Calculated properties

Crystal, System, Functional, Remark, Potential step ΔV (upper minus lower vacuum) [mV], Interlayer shear frequency ωS in the rigid-layer model [cm^-1], Rigid-layer breathing mode frequency [cm^-1]
"AbC BaC-stacked PtSSe on SnS2, with PtSSe ordered S-Pt-Se from the bottom", "sites lettered from the bottom, anions in capitals, strained to a common lattice", rev-vdW-DF2, not checked against measurements, 485.4, 20.4, 29.4